Calculated properties

r2SCAN run on Ni5ZnSe (space group P4/mmm) finished: shear modulus μ = 69.3 GPa, modulus of elasticity = 183 GPa, Poisson's ratio = 0.32, theoretical density = 8.64 g cm⁻³, bulk modulus = 173 GPa, universal anisotropy index (5G_V/G_R + K_V/K_R − 6) = 0.89
r2SCAN run on W3Sc2Si4 (space group P21/c, #14) finished: calculated SOC-corrected band gap = 0.00 eV
r2SCAN shifted to the HSE06 gap run on K3Ac2PuO6 (space group C2/m) finished: index of refraction at 589 nm almost perpendicular to the ab-plane = 1.84, refractive index at 589 nm for light polarized at 6° to b = 1.97, refractive index n at 8° from [100] (λ = 589 nm) = 1.99
r2SCAN run on YPtSn (space group Pnma) finished: imaginary dielectric function ε_2 (interband only) at 0.5 eV = 28, imaginary dielectric function ε_2 (interband only) at 0.75 eV = 23, imaginary dielectric function ε_2 (interband only) at 1 eV = 22, imaginary dielectric function ε_2 (interband only) at 1.25 eV = 21, imaginary dielectric function ε_2 (interband only) at 1.5 eV = 17, imaginary dielectric function ε_2 (interband only) at 2 eV = 12
r2SCAN run on PtMg11La (space group C2/m, #12) finished: wavelength of the dip in reflectivity = 420 nm, reflectivity at the dip wavelength = 65 %
r2SCAN run on Ti6O13H2 (space group C2/m, #12) finished: volume = 12.1 Å³/atom
r2SCAN run on ScNi2Ge (space group P63/mmc) finished: unscreened free-carrier plasma energy ħω_p = 4.62 eV, lowest unscreened intraband plasma energy over electric-field directions = 2.82 eV, lowest volume plasmon energy E_p = 15.58 eV, Q_LSP (−ε′/ε″) at 633 nm = 0.04, percentage of solar radiation absorbed by an opaque slab = 45 %, luminous transmittance of a 10 nm thick film = 36 %
r2SCAN run on VIn3O7 (space group Cmcm, #63) finished: m_h* along a = 1.2 mₑ, hole eff. mass (c direction) = 2.1 mₑ, hole effective mass along [010] = 2.9 mₑ
r2SCAN run on defect stannite ZnGa2Se4 (space group I-42m) finished: E_hull = 8 meV atom⁻¹, cohesive energy (E_coh) = 3.23 eV/atom, theoretical density = 5.14 g cm⁻³; vs measured: ZnGa2Se4 (phase not stated): density 5.21 g/cm³ (defect chalcopyrite structure uncertain)
r2SCAN run on OsCuTlO5 (space group C2/c, #15) finished: formation enthalpy = -0.93 eV/atom
r2SCAN+U run on FeCd2SbO6 (space group R3, #146) finished: mean atoms-in-molecules (AIM) basin volume for Cd = 14.4 Å3, mean atoms-in-molecules (AIM) basin volume for Fe = 7.9 Å3, mean atoms-in-molecules (AIM) basin volume for Sb = 9.2 Å3, mean atoms-in-molecules (AIM) basin volume for O = 13.0 Å3
r2SCAN+rVV10 run on Pu2H2IBr3 (space group P3m1) finished: calculated E_g = 0.47 eV
HSE06 run on Pu2OCl3 (space group C2/m) finished: calculated minimum vertical gap between the valence and conduction bands = 0.13 eV
r2SCAN run on Sn2Ni3Mg2 (space group R3m, #160) finished: imaginary dielectric function ε_2 (interband only) at 0.5 eV = 66, imaginary dielectric function ε_2 (interband only) at 0.75 eV = 29, imaginary dielectric function ε_2 (interband only) at 1 eV = 24, imaginary dielectric function ε_2 (interband only) at 1.25 eV = 18, imaginary dielectric function ε_2 (interband only) at 1.5 eV = 10, imaginary dielectric function ε_2 (interband only) at 2 eV = 8.8
r2SCAN shifted to the HSE06 gap run on Zr2BaF10 (space group C2/c, #15) finished: n(0) = 1.52, high-frequency dielectric constant ε_∞ = 2.30, 589 nm refractive index = 1.53, optical anisotropy Δn in the long-wavelength limit = 0.019, birefringence at a wavelength of 589 nm = 0.020, V_d = 81
r2SCAN run on C2H6F3NOSi (space group P21/c) finished: r2SCAN-calculated gap in the absence of spin-orbit effects = 6.26 eV
r2SCAN run on PtMnTi2 (space group Fm-3m, #225) finished: Ti spin moment magnitude (with SOC) = 0.73 μB, Mn spin moment magnitude (with SOC) = 2.87 μB, Pt spin moment magnitude (with SOC) = 0.19 μB, net μ_spin (SOC) = 1.16 μB per formula unit
r2SCAN run on CdHgLiF6 (space group P312, #149) finished: volume = 13.4 Å³/atom
r2SCAN run on TiTa2Mo6 (space group P-31m) finished: electronic density of states N(E_F) with SO coupling = 0.64 per eV per atom
r2SCAN run on La6RhSn2 (space group P-62m) finished: product of resistivity and electron mean free path along the least favourable axis = 56.0 ×10⁻¹⁶ Ω m²
r2SCAN+rVV10 run on Rb2YAcS4 (space group P2/m) finished: mean atoms-in-molecules (AIM) basin volume for Rb = 28.4 Å3, mean atoms-in-molecules (AIM) basin volume for Y = 15.2 Å3, mean atoms-in-molecules (AIM) basin volume for Ac = 24.6 Å3, mean atoms-in-molecules (AIM) basin volume for S = 35.4 Å3
r2SCAN+SOC run on C12H14Cl2N2Sn (space group P21/c, #14) finished: VB spin splitting = 0.00 meV, valence-band spin-splitting constant = 0.00 eV Å, spin splitting Δ_CB = 0.00 meV, conduction-band spin-splitting constant α = 0.00 eV Å
r2SCAN run on In4AuLa (space group Cmcm, #63) finished: shear modulus μ = 21.3 GPa, modulus of elasticity = 57.6 GPa, Poisson's ratio = 0.35, theoretical density = 8.77 g cm⁻³, bulk modulus = 65.2 GPa, universal anisotropy index (5G_V/G_R + K_V/K_R − 6) = 1.5
r2SCAN run on Sn3Rh4YSr2 (space group P-4m2, #115) finished: shortest Rh–Sn distance = 2.63 angstrom, shortest Y–Rh distance = 2.77 angstrom, shortest Sr–Sn distance = 3.42 angstrom